We ran GFN1-xTB (tight binding) on InGa2Al3P6 (R3) and found that its average volume per atom is 22.4 A^3/atom.

We ran DFT (r2SCAN) on CdMgCa4P2As2 (Cm) (+0.5% biaxial strain in the (001) plane) and found that its average volume per atom is 24.8 A^3/atom.

When AlNi2Ti (Fm-3m) (+1.6% biaxial strain in the (001) plane) is calculated with LAK, the average volume per atom is 13.1 A^3/atom.

When InMoO4 (P-3m1) is calculated with DFT (r2SCAN), the average volume per atom is 18.1 A^3/atom.

When LaCr7O12 (Im-3) is calculated with DFT (PBEsol), the average volume per atom is 9.9 A^3/atom.

When CuKRbP (P21/m) is calculated with DFT (r2SCAN), the average volume per atom is 27.6 A^3/atom.

We ran DFT (PBEsol) on Bi2Sn2InTl (Cm) and found that its average volume per atom is 28.3 A^3/atom.

We ran PET-OMat-S (machine-learned potential) on Ga2Al4IrCe (P4/mmm) (at 6 GPa) and found that its average volume per atom is 17.7 A^3/atom.

When Zr2Hf3O10 (R-3m) is calculated with DFT (PBEsol), the average volume per atom is 10.6 A^3/atom.

We ran Hartree-Fock on ErCsS2 (R-3m) and found that its average volume per atom is 31.9 A^3/atom.

We ran DFT (r2SCAN) on Li2PbGeS3Se (Cc) and found that its average volume per atom is 21.9 A^3/atom.

When K2PbMnV2O8 (P-3m1) is calculated with DFT (PBEsol), the average volume per atom is 14.0 A^3/atom.